AsF3 (Ama2) by G0W0+BSE -> median photon energy of the optical transitions 11.40 eV
Mg2Ta2O7 (C2/m, monoclinic) by TPSS -> median photon energy of the optical transitions 8.709 eV
CdZn3O4 (R-3m, rhombohedral), -1% biaxial strain in the (0001) plane by PBEsol -> median photon energy of the optical transitions 6.467 eV, energy difference ΔE with respect to the unstrained lattice 1.993 meV per atom, direction-averaged in-plane stress σ_ip (positive for tension) -2.845 GPa
PbMg2Cl6 (P-31m, trigonal), +3.38% shear strain between [1-100] and [11-20] by LAK -> median photon energy of the optical transitions 9.934 eV, energy difference ΔE with respect to the unstrained lattice 1.629 meV per atom, τ 0.610 GPa
Pb2GeO4 (I4/mmm) by BEEF-vdW -> median photon energy of the optical transitions 5.674 eV
anatase TiO2 (I41/amd), -1.5% uniaxial strain along [100] by r²SCAN -> median photon energy of the optical transitions 5.932 eV, energy difference ΔE with respect to the unstrained lattice 2.179 meV per atom, uniaxial stress (+ tensile, − compressive) -3.933 GPa
SrP2PtO6 (R-3, rhombohedral), on the lattice of SrB2PtO6 by r²SCAN -> median photon energy of the optical transitions 6.779 eV
SrNiH6 (R-3m, rhombohedral) by HSE06+BSE -> median photon energy of the optical transitions 4.629 eV
TiPtO4 (Cmmm, orthorhombic) by r2SCAN+D3(BJ) -> median photon energy of the optical transitions 4.785 eV, energy relative to the Imm2 phase -7.84 meV per atom
Ge2TeS3 (C2, monoclinic) by PBEsol -> median photon energy of the optical transitions 4.490 eV
Rb2KNb3O9 (P3m1, trigonal), at 6 GPa by r²SCAN -> median photon energy of the optical transitions 6.219 eV
MgHg2S3 (Cc, monoclinic) by DD-PBE0 -> median photon energy of the optical transitions 5.692 eV
CuGa2PSe2 (I-4m2, tetragonal) by PBEsol -> median photon energy of the optical transitions 3.841 eV
BaHfSb2O8 (P-3m1, trigonal) by PBEsol -> median photon energy of the optical transitions 7.593 eV
Sr2HfTiO6 (P4/mmm, tetragonal) by PBEsol -> median photon energy of the optical transitions 7.079 eV
InSeO3H (P-1) by MGGAC -> median photon energy of the optical transitions 8.345 eV
alpha-selenium dioxide, -3.6% uniaxial strain along [100], other dimensions held by r2SCAN+D3(BJ) -> median photon energy of the optical transitions 7.227 eV, energy difference ΔE with respect to the unstrained lattice 3.260 meV per atom, uniaxial stress (+ tensile, − compressive) -1.557 GPa
CaZrNb2O8 (I-4m2, tetragonal), +3% shear strain between [110] and [001] by r²SCAN -> median photon energy of the optical transitions 8.091 eV, energy difference ΔE with respect to the unstrained lattice 0.930 meV per atom, τ 0.734 GPa
nitrogen (Immm, orthorhombic), at 1.5 GPa by HSE06+BSE -> median photon energy of the optical transitions 12.21 eV
chalcopyrite copper gallium diselenide by PBEsol -> median photon energy of the optical transitions 2.991 eV
cadmium metaniobate (C2/m, monoclinic) by PBEsol -> median photon energy of the optical transitions 7.091 eV
CO2 (P42/mnm), at 2 GPa by r2SCAN+D3(BJ) -> median photon energy of the optical transitions 9.971 eV
KTlCa2Br6 (R3, rhombohedral), on the lattice of KTlPb2Br6 by PBEsol -> median photon energy of the optical transitions 7.055 eV
orthorhombic silver indium sulfide by r²SCAN -> median photon energy of the optical transitions 5.630 eV